BEEF-vdW gives Ag2CuIn (Pmmm) a formation energy from the elements of 0.05 eV/atom.